Calculated properties

crystal & symmetry & case & functional & remark & CBM effective mass [m₀] & observed \\
\hline
Ga3AlP2Sb2 & Pm & - & HSE06 & - & 0.14 & - \\
AgBa2SbO6 & I4/m & - & HSE03 & - & 4.07 & - \\
CdCuCsSe2 & Cmme & - & vdW-DF2 & - & 0.26 & - \\
pseudobrookite TiSc2O5 & - & - & r2SCAN & - & 3.48 & - \\
Pb12S10TeSe & C2/m & - & PBEsol & doubtful: the gap is so narrow that the bands may be inverted & 0.12 & - \\
In2AlAs3 & Cmc21 & - & LDA & - & 0.02 & - \\
InMnF3 & C2/m & - & r2SCAN & not the ground state & 0.60 & - \\
Sr2AsCl & R-3m & - & r2SCAN+SOC & doubtful & 0.47 & - \\
Lu2Ba3O6 & I4/mmm & - & HISS+SOC & - & 1.09 & - \\
HgTe & C2 & - & PBEsol & - & 0.54 & HgTe (F-43m): electron mass = 0.031 m_e (conduction-band minimum at Gamma8) \\
Zn3MgS2Te2 & Pm & - & HSE06 & - & 0.18 & - \\
Mo4S5Se2Te & Pm & two-dimensional (2D) nanosheet, 3L & r2SCAN+D3(BJ)-ATM+SOC & - & 0.49 & - \\
Al4SeS3Te2 & Cm & - & r2SCAN & doubtful & 0.50 & - \\
Sn3S5Se & P31m & two-dimensional (2D) nanosheet, 1 monolayer & rVV10 & - & 0.38 & - \\
Cd4MgS5 & I-4m2 & - & PBEsol+D3(BJ) & - & 0.15 & - \\
LuLi2KSb2 & P-3m1 & - & HSEsol & - & 0.51 & - \\
ε-InSe & P-6m2 & two-dimensional (2D) nanosheet, 2L & GLLB-SC & - & 0.18 & - \\
InSbS & Cm & - & HSE06+D3 & - & 0.21 & - \\
HfZrCl4Br4 & P2 & - & BEEF-vdW & doubtful & 4.21 & - \\
2H delafossite AlAgO2 & - & - & PBEsol & - & 0.50 & - \\
Co2CuSrF8 & Cmmm & - & r2SCAN & doubtful & 4.24 & - \\
VFe4AlSi2 & R-3m & - & MVS & doubtful: the gap is so narrow that the bands may be inverted & 2.02 & - \\
Ga2In2SSe3 & Pm & - & mTASK & - & 0.26 & - \\
ScSb3Se4Te2 & Pm & - & r2SCAN+D3(BJ) & - & 0.36 & - \\
ScPS4 & P-1 & sheet, 1 layer & HISS & - & 0.97 & - \\
ZrHfSi4C6 & Cm & - & r2SCAN & - & 0.33 & - \\
MgHg2SeTe2 & Cm & - & MS0 & doubtful: the gap is so narrow that the bands may be inverted & 0.04 & - \\
Al5PSb3As & Cm & - & PBEsol & - & 0.37 & - \\
La2LuScO6 & P3m1 & - & r2SCAN & - & 1.29 & - \\
Cd4CaSr3P6 & Cm & - & r2SCAN & - & 0.26 & - \\
V2NiCuO7 & Cc & - & r2SCAN+rVV10 & - & 4.40 & - \\
Cd2HgSSeTe & C2 & - & MS2 & doubtful: the gap is so narrow that the bands may be inverted & 0.04 & - \\